| compound | space group | case | theory | remark | theoretical gap between filled and empty levels [eV] |
|---|---|---|---|---|---|
| GaIn5P6 | P-4m2, tetragonal | neutral missing In atom (V_In) (site 3 of 3), 24-atom simulation cell | HSEsol | - | 0.000 |
| W4S3Se2Te3 | Pm | - | rev-vdW-DF2 | - | 0.000 |
| Al2InSb3 | P3m1, trigonal | neutral missing Al atom (V_Al) (site 2 of 2), 24-atom simulation cell | PBE+D3(BJ) | - | 0.000 |
| ordered YSc1.5Al0.5N3 | P3m1, trigonal | - | PBE | - | 0.000 |
| ordered Ge0.375Si0.625 | R3m, rhombohedral | Sb substitutional on Si (Sb_Si) (site 2 of 5), sublattice concentration 1/20 | GFN1-xTB (tight binding) | - | 0.000 |
| ordered Sn0.2Si0.8C | P3m1, trigonal | neutral missing C atom (V_C) (site 2 of 5), 40-atom simulation cell | PBEsol | - | 0.000 |
| 2H-WS2 | - | neutral S antisite on the W site (S_W), 24-atom simulation cell | HSE06 | doubtful: the k-points may have missed a band edge, or a crossing of bands | 0.578 |
| CaB6 | Pm-3m, cubic | - | PBE+D2 | - | 0.000 |
| HgZnSSe | P3m1 | neutral S interstitial, 36-atom cell | PBEsol | - | 0.156 |
| BiTe | P-3m1, trigonal | S substitutional on Te (S_Te) (site 3 of 3), sublattice concentration 1/18 | HSE03 | - | 0.048 |
| ordered NaAgSe0.25S0.25Te0.5 | I4mm, tetragonal | - | PBEsol | - | 0.085 |
| Bi3As5 | R3m, rhombohedral | Ge substitutional on As (Ge_As) (next to 3 Bi), Ge doping level: 10% | revPBE | - | 0.000 |
| AlYN2 | P3m1, trigonal | C substitutional on N (C_N) (site 6 of 6), C doping level: 16.7% | HSE06 | doubtful: the step to a band edge, which was taken from another method's bands, may not hold here | 0.000 |
| ordered Cd0.5Hg0.5S0.5Te0.5 | R3m, rhombohedral | Cu substitutional on Cd (Cu_Cd), sublattice concentration 1/7 | r2SCAN | - | 0.000 |
| ordered MgS0.25Se0.25Te0.5 | Pm, monoclinic | Br substitutional on Se (Br_Se), sublattice concentration 1/4 | PBE0 | - | 0.000 |
| 2H-MoSe2 | P63/mmc, hexagonal | neutral Mo antisite on the Se site (Mo_Se), 24-atom simulation cell | r2SCAN+rVV10 | - | 0.137 |
| Ge2Sb4Se3Te5 | Pm | - | rev-vdW-DF2 | - | 0.139 |
| CuNaO2 | C2/m, monoclinic | F substitutional on O (F_O), F doping level: 25% | PBE | doubtful | 0.000 |
| Ge7Si5 | P3m1, trigonal | P substitutional on Si (P_Si) (site 4 of 5), sublattice concentration 1/15 | HSE03 | doubtful: the step to a band edge, which was taken from another method's bands, may not hold here | 0.000 |
| CuCsO2 | Cmcm, orthorhombic | - | r2SCAN+D3(BJ) | - | 1.337 |
| marcasite-type FeSe2 | Pnnm | neutral Fe vacancy, 24-atom cell | PBE | doubtful: the moment doesn't fit the electron count, so bands are partly filled on this k-mesh | 0.000 |
| GaAl2PAs2 | P3m1 | neutral P interstitial, 24-atom cell | B3LYP | - | 0.000 |
| Te-I | - | substitutional I dopant (I_Te), I doping level: 3.7% | rev-vdW-DF2 | - | 0.000 |
| ordered ZnS0.5Te0.5 | P3m1, trigonal | Bi substitutional on Te (Bi_Te) (site 2 of 2), sublattice concentration 1/8 | LDA | doubtful: the moment doesn't fit the electron count, so bands are partly filled on this k-mesh | 0.000 |